## monoclinic HfO2 (#14), (Zr_Hf–Nb_Hf) defect complex, charge 0, spin 1/2, about C1 symmetry, nucleus: Hf with 7 O at 2.04 to 2.24 Å, 3.41 Å from the atom with the most spin
PBEsol on HSE06 geometries results
net unpaired spin inside the atomic Voronoi polyhedron: 0.010 electrons

## 4H-SiC, point defect Re_Si, 4H polytype, charge +1, spin 1, on the quasi-cubic site of Si, about C3v symmetry, nucleus: C with 4 Si at 1.87 to 1.90 Å, 4.75 Å from the atom with the most spin, mean of 6 alike
r²SCAN on HSE06 geometries results
net unpaired spin inside the atomic Voronoi polyhedron: 0.003 electrons